GGA-PBE run on Sr₃GeSe in P3m1 finished: length of lattice vector a = 4.990 Å, unit cell dimension c = 8.379 Å, volumetric mass density = 3.808 g/cm3, mean nearest-neighbour distance = 3.127 Å
GGA-PBEsol run on ordered Ta₀.₅Nb₀.₅P in Imm2, -0.5% uniaxial strain along [010] finished: length of lattice vector a = 3.312 Å, b-axis lattice constant = 3.304 Å, unit cell dimension c = 11.31 Å, volumetric mass density = 9.008 g/cm3, mean nearest-neighbour distance = 2.512 Å, shortest P–X distance (X in the first shell) = 2.512 Å